Compound, Space group, System, observed, Method, Result
orthorhombic BaLuCuSe3, "Cmcm, #63", -, -, r²SCAN, ΔE for loss of solid elemental Se 1.15 eV per Se atom; weight loss as selenium in the first decomposition step 6.4 %
rosiaite (lead metaantimonate), -, -, -, r²SCAN+rVV10, formation energy per atom -1.60 eV per atom
rhombohedral Co5Pt, "R32, #155", transition: Curie, -, "PBE linear response, mean field", mean-field Curie temperature from linear-response theory 1861 K
AgBa2O2Cl, R-3m, -, -, PBE, magnetic moment 0.00 μB/atom
KBaCo2O6, Pmc21, -, -, r²SCAN, formation energy per atom -1.51 eV per atom
cubic Dy3Cu3Sb4, "I-43d, #220", -, -, PBE, density 8.78 g cm⁻³; decomposition energy ΔEd (compound minus competing phases) -27 meV/atom
tetragonal CsCuSnAs2, "I-4m2, #119", -, -, r²SCAN+rVV10, V/N 26.5 A^3/atom
orthorhombic vanadium(V) oxide, "Fdd2, #43", -, -, r²SCAN, magnetic moment 0.00 μB/atom
Mn4Bi3As, P-6m2, -, -, r²SCAN, formation energy per atom -0.10 eV per atom
NiAs-type barium oxide, "P63/mmc, #194", -, -, r²SCAN, V/N 20.5 A^3/atom
NaRh2B2, P6222, -, -, r²SCAN, V/N 13.9 A^3/atom
Pd3Si, Pnma, -, "density 10.12 g/cm³ (cementite (D011), calculated from X-ray cell)", r²SCAN, density 9.94 g cm⁻³; decomposition energy ΔEd (compound minus competing phases) -52 meV/atom; atomization energy per atom 4.85 eV per atom; total DOS at the Fermi energy 0.20 per eV per atom